First-principles data

CuYPbSe3 (Pnma) (temperature: 300) was studied in Boltzmann equation in PET-MAD, on a structure that the potential relaxed and DFT didn't, where its average phonon linewidth as a percentage of frequency at 300 K from a BTE calculation with a machine learning potential (MLP) equals 9.65 %.

CrPb3O6 (P2_1) was studied in HSE06, where its cell volume per atom equals 17.6 Å³/atom.

Within r²SCAN, a (01-12)-oriented potassium bismuthate surface (R-3c) is found to have a surface formation energy of 0.82 J/m².

VB (I41/amd) (spin-orbit: if heavy) was studied in r²SCAN, where its ω_log (r2SCAN, with any SOC correction) equals 43.7 meV and its λ⟨ω²⟩ (r2SCAN, with any SOC correction) equals 614 meV².

TmHO (F-43m) (temperature: 300) was studied in Boltzmann equation in the hybrid HSE06, where its orientationally averaged κph at T = 300 K from the BTE with HSE06 force constants equals 32.94 W/(m K), its LTC in the most thermally resistive direction at 300 K from the phonon Boltzmann equation at the HSE06 level equals 32.94 W/(m K), its κL,max/κL,min at 300 K (HSE06, BTE) equals 1.00, its average fractional linewidth Γ/ω at T = 300 K from the HSE06 phonon BTE equals 0.99 % and its fractional contribution of the wave-like channel to κph at T = 300 K (BTE, HSE06 force constants) equals 0.27 %.

Y7CaN8 (Fm-3m) (spin-orbit: if heavy) was studied in linear response in r²SCAN, where its λep equals 0.19.

Within r²SCAN, Ga2GeAs (P-4m2) is found to have a heat of formation of -0.14 eV/atom.

Within r²SCAN, Ta2Ca3Si (P4/nmm) is found to have a r.m.s. velocity on the Fermi surface of 3.31 10⁵ m/s, a plasma frequency for light polarized along a of 3.10 eV, an ωp (E ∥ b) of 3.10 eV and a plasma energy along the c direction of 1.61 eV.